Simulation summary

DFT (r2SCAN) gives the (Ti_Mo–Se_S) defect complex in 2H-MoS₂ (P6₃/mmc, #194) a transition level above valence band (0/-1) of 0.07 eV and a transition level above valence band (-1/-2) of 0.42 eV. r²SCAN with HSE06 band edges predicts that the point defect Li_Zn in lanthanum zinc platinum oxide (La₂ZnPtO₆) (P2₁/c, #14) (remark: further charges may be stable) has a transition level above valence band (0/-1) of 0.43 eV and a transition level below conduction band (0/-1) of 2.91 eV. r²SCAN+rVV10 with HSE06 band edges predicts that the point defect V_As in strontium aluminum arsenide (Sr₃AlAs₃) (Cmce, #64) (Wyckoff site 16g, x = 0.16, y = 0.2, z = 0.62) (remark: further charges may be stable) has a transition level above valence band (+3/+2) of 0.03 eV, a transition level below conduction band (+3/+2) of 1.55 eV, a transition level above valence band (+2/+1) of 0.50 eV and a transition level below conduction band (+2/+1) of 1.09 eV. r²SCAN+rVV10 with HSE06 band edges gives Cl on O's site in C15H12Br2N2O3 (Cc) (site 4a at 0.22 0.09 0.71) a transition level above valence band (+1/0) of 1.71 eV, a transition level below conduction band (+1/0) of 1.48 eV, a transition level above valence band (0/-1) of 3.15 eV and a transition level below conduction band (0/-1) of 0.04 eV. DD-RSH-CAM gives the point defect Mgᵢ in cesium magnesium hydride (CsMgH₃) (R3̄m, #166) (remark: further charges may be stable) a transition level above valence band (+2/+1) of 3.43 eV, a transition level below conduction band (+2/+1) of 1.58 eV, a transition level above valence band (+1/0) of 3.54 eV and a transition level below conduction band (+1/0) of 1.47 eV. r²SCAN with HSE06 band edges gives C on N's site in GaAl3N4 (P-43m) a transition level above valence band (0/-1) of 1.86 eV and a transition level below conduction band (0/-1) of 2.77 eV. hybrid DFT (HSE06) gives O vacancy in In(SeO3)(OH) (P-1) (site 2i at 0.14 0.16 0.71) a transition level above valence band (+2/+1) of 1.35 eV, a transition level below conduction band (+2/+1) of 3.82 eV, a transition level above valence band (+1/0) of 2.47 eV and a transition level below conduction band (+1/0) of 2.69 eV. DFT (r2SCAN) predicts that Au on Si's site next to In on Si's site in diamond cubic Si (Fd-3m) has a transition level above valence band (+1/0) of 0.11 eV, a transition level above valence band (0/-1) of 0.49 eV and a transition level above valence band (-1/-2) of 0.88 eV. hybrid DFT (HSE06) predicts that the point defect Pb_Bi in sillenite Bi₁₂SiO₂₀ has a transition level above valence band (+1/-1) of 0.88 eV and a transition level below conduction band (+1/-1) of 2.73 eV. hybrid DFT (HSE06) predicts that vanadium incorporated on the Nb sublattice in strontium niobium nitride (Sr₂NbN₃) (C2/c, #15) has a transition level above valence band (+4/+3) of 0.16 eV, a transition level below conduction band (+4/+3) of 3.20 eV, a transition level above valence band (+3/0) of 0.23 eV, a transition level below conduction band (+3/0) of 3.13 eV, a transition level above valence band (0/-1) of 2.89 eV and a transition level below conduction band (0/-1) of 0.47 eV. hybrid DFT (HSE06) gives the point defect V_B in BaHf(BO₃)₂ (R3̄c, #167) (remark: further charges may be stable) a transition level above valence band (+2/+1) of 1.13 eV, a transition level below conduction band (+2/+1) of 5.47 eV, a transition level above valence band (+1/-1) of 2.28 eV, a transition level below conduction band (+1/-1) of 4.31 eV, a transition level above valence band (-1/-3) of 2.82 eV and a transition level below conduction band (-1/-3) of 3.77 eV. DD-RSH-CAM predicts that the point defect V_O in ordered Hf₀.₇₅Zr₀.₂₅O₂ (P1, #1) (1a site at (0.34, 0.64, 0.6)) has a transition level above valence band (+2/+1) of 4.24 eV, a transition level below conduction band (+2/+1) of 2.54 eV, a transition level above valence band (+1/0) of 4.77 eV and a transition level below conduction band (+1/0) of 2.01 eV. PBE0 predicts that Ca on Al's site next to interstitial H in alpha-Al2O3 (R-3c) has a transition level above valence band (+2/+1) of 0.61 eV, a transition level above valence band (+1/0) of 1.08 eV and a transition level above valence band (0/-2) of 6.35 eV. hybrid DFT (HSE06) gives the point defect I_Te in barium calcium telluride (BaCa₅Te₆) (C2/m, #12) (Wyckoff position 8j (0.24, 0.33, 0.74)) (remark: further charges may be stable) a transition level above valence band (+1/0) of 2.22 eV and a transition level below conduction band (+1/0) of 0.04 eV. hybrid DFT (HSE06) gives the point defect Sr_Hf in hafnium oxide (HfO₂) (Pca2₁, #29) a transition level above valence band (0/-2) of 1.18 eV and a transition level below conduction band (0/-2) of 4.90 eV. PBE0 gives the (Zn_In–Zn_In) defect complex in bixbyite In₂O₃ (Ia3̄, #206) (remark: the host may rearrange around Zn_In–Zn_In(+2); the host may rearrange around Zn_In–Zn_In(+1)) a transition level above valence band (+2/+1) of 0.55 eV. r²SCAN with HSE06 band edges predicts that the point defect Zr_Al in Al₇BN₈ (Cm, #8) (4b (0.34, 0.24, 0.17)) has a transition level above valence band (+1/0) of 3.77 eV, a transition level below conduction band (+1/0) of 1.32 eV, a transition level above valence band (0/-1) of 4.30 eV and a transition level below conduction band (0/-1) of 0.79 eV. hybrid DFT (HSE06) predicts that the point defect V_Ca in Ca₃Si₈P₁₄ (P2₁/c, #14) (atomic position 4e: 0.33, 0.15, 0.83) (remark: further charges may be stable) has a transition level above valence band (-1/-2) of 0.40 eV and a transition level below conduction band (-1/-2) of 1.13 eV. hybrid DFT (HSE06) predicts that N on S's site in ZnInPS (R3m) has a transition level above valence band (0/-1) of 0.05 eV and a transition level below conduction band (0/-1) of 1.64 eV. hybrid DFT (HSE06) predicts that the point defect Li_Cd in mercury cadmium selenide (HgCd₂Se₃) (Cc, #9) (4a site at (0.0, 0.25, 0.5)) (remark: further charges may be stable) has a transition level above valence band (+1/-1) of 0.10 eV and a transition level below conduction band (+1/-1) of 0.84 eV. hybrid DFT (HSE06) predicts that the (Sr_La–F_O) defect complex in hexagonal La₂O₃ (P3̄m1, #164) has a transition level above valence band (+1/0) of 0.38 eV, a transition level below conduction band (+1/0) of 4.93 eV, a transition level above valence band (0/-2) of 5.15 eV and a transition level below conduction band (0/-2) of 0.16 eV. hybrid DFT (HSE06) gives the point defect N_Se in AgCuGa₂Te₂Se₂ (C2, #5) a transition level above valence band (0/-1) of 0.04 eV and a transition level below conduction band (0/-1) of 1.15 eV. r²SCAN with HSE06 band edges predicts that the point defect Mg_Y in scheelite-type YVO₄ (I4₁/a, #88) (remark: further charges may be stable) has a transition level above valence band (0/-1) of 0.75 eV and a transition level below conduction band (0/-1) of 3.65 eV. r²SCAN with HSE06 band edges gives interstitial O in Bi3Al5O12 (Ia-3d) a transition level above valence band (0/-2) of 1.37 eV and a transition level below conduction band (0/-2) of 2.99 eV. r²SCAN with HSE06 band edges gives the point defect V_In in hexagonal InGaO₃ a transition level above valence band (-2/-3) of 2.05 eV and a transition level below conduction band (-2/-3) of 1.22 eV. r²SCAN with HSE06 band edges predicts that the point defect N_O in barium lanthanum niobium oxide (Ba₂LaNbO₆) (C2/m, #12) (Wyckoff position 8j (0.04, 0.27, 0.32)) (remark: further charges may be stable) has a transition level above valence band (+3/+2) of 1.55 eV, a transition level below conduction band (+3/+2) of 3.03 eV, a transition level above valence band (+2/+1) of 1.78 eV, a transition level below conduction band (+2/+1) of 2.80 eV, a transition level above valence band (+1/-1) of 2.02 eV and a transition level below conduction band (+1/-1) of 2.56 eV. DD-RSH-CAM predicts that the point defect N_Se in LaSeF (P6₃/mmc, #194) has a transition level above valence band (+3/+1) of 0.89 eV, a transition level below conduction band (+3/+1) of 2.17 eV, a transition level above valence band (+1/-1) of 1.77 eV and a transition level below conduction band (+1/-1) of 1.29 eV. hybrid DFT (HSE06) predicts that Ti on Ta's site in Zn2TaN3 (Cmc21) has a transition level above valence band (+3/-1) of 0.52 eV and a transition level below conduction band (+3/-1) of 2.97 eV. DD-RSH-CAM gives the point defect N_O in RbZn₄(BO₃)₃ (P2/c, #13) (Wyckoff site 4g, x = 0.27, y = 0.3, z = 0.04) a transition level above valence band (+1/0) of 1.65 eV, a transition level below conduction band (+1/0) of 5.65 eV, a transition level above valence band (0/-1) of 4.23 eV and a transition level below conduction band (0/-1) of 3.07 eV. r²SCAN with HSE06 band edges predicts that Si on As's site in Ca3Ge2As4 (P21/c) (site 4e at 0.49 0.2 0.77) has a transition level above valence band (0/-1) of 0.27 eV and a transition level below conduction band (0/-1) of 0.95 eV. r²SCAN with HSE06 band edges gives C on O's site in MgS2O7 (P-1) (site 2i at 0.22 0.52 0.86) a transition level above valence band (-1/-2) of 6.37 eV and a transition level below conduction band (-1/-2) of 1.49 eV. hybrid DFT (HSE06) predicts that the point defect Fᵢ in magnesium gold fluoride (MgAu₂F₈) (P2₁/c, #14) has a transition level above valence band (+1/0) of 0.94 eV, a transition level below conduction band (+1/0) of 3.24 eV, a transition level above valence band (0/-1) of 2.43 eV and a transition level below conduction band (0/-1) of 1.75 eV.